[r²SCAN] B2 Cu1 O6 Sr2 in C2/m: electron effective mass along b = 1.7 m_e